Computed values

GaP, (0001) film, about 13 Å thick, with B for the outermost Ga | PBE | theoretical Eg: 0.00 eV
MnFeCo (I4mm), (100) surface, 7.0 Å film | PBEsol | average distance from each atom to its closest neighbor: 2.382 Å | slab thickness between the outermost nuclei: 5.775 Å | minimum interatomic distance: 2.336 Å
tetragonal ZnTl2GeSe4 (I-42m), (1 0 0)-oriented surface, thickness t = 4.0 Å | PBEsol | specific surface energy: 0.25 J m-2
monoclinic Ga2In4TeSe5 (Cm) | PET-OMat-S+D3(BJ) (machine-learned potential) | isotropic shear modulus μ (Hill approximation): 15.69 GPa | E_VRH: 39.52 GPa | Poisson's ratio νH in the Hill approximation: 0.259
tetragonal Ti2HfN3 (I4/mmm), neutral nitrogen self-interstitial (N_i), 30 atoms per supercell, pure elements as reference | r²SCAN (remark: doubtful: it includes the strain energy of another functional's geometry) | defect formation enthalpy ΔHf: 3.25 eV
cubic AlNaK2F6 (Fm-3m), magnesium substitutional on sodium (Mg_Na), 1-in-4 replacement | PBE (remark: doubtful) | total magnetization of the cell: 0.406 μ_B | largest single-site spin moment (m_max): 0.022 μ_B
monoclinic SnGe2O6 (C2/c), bismuth substitutional on tin (Bi_Sn), 1-in-4 replacement | r2SCAN+D3(BJ) (remark: doubtful: it includes the strain energy of another functional's geometry) | energy of substitution: 2.86 eV
SnWO5 (Pmma), H substituting for O (site 1 of 5), 10% H | rev-vdW-DF2 | DOS near EF (about ±0.4 eV): 0.168 states/eV per atom
orthorhombic NiFeB (Fmmm), (1 1 0)-oriented surface, thickness t = 5.3 Å | PBEsol | average distance from each atom to its closest neighbor: 2.042 Å | slab thickness between the outermost nuclei: 4.652 Å | minimum interatomic distance: 1.973 Å
orthorhombic ordered SnS1.5Se0.5 (Imm2), neutral selenium vacancy (V_Se), supercell of 24 atoms | HSE06 | theoretical largest energy gap near the Fermi level: 1.031 eV | theoretical energy gap between occupied and unoccupied states: 1.031 eV
tetragonal InPd (P4/mmm), neutral indium vacancy (V_In), In-rich chemical potentials, 32 atoms per supercell, biaxial ε∥ = +1% in (001) | PBE | defect formation enthalpy ΔHf: 1.21 eV
defect chalcopyrite HgIn2Te4 (I-4), neutral In vacancy (site 1 of 2), 35-atom cell, from the pure elements | PBEsol | defect formation enthalpy ΔHf: 2.46 eV
rhombohedral B2NP (R3m), (11-20)-oriented surface, thickness t = 7.2 Å | PBE | ionisation energy: 5.03 eV
cubic SrF2 (Fm-3m), (3 1 1)-oriented surface, thickness t = 5.3 Å | PBEsol | theoretical Eg: 5.26 eV
orthorhombic ordered Sn0.25Si0.75 (Fmm2), (0 1 0)-oriented surface, H-terminated 14.4 Å slab | PBE | ionisation energy: 4.38 eV
monoclinic LiAsSe2 (C2/m) | r²SCAN | a-axis lattice constant: 7.939 Å | cell length b: 7.960 Å | cell parameter along the c axis: 5.734 Å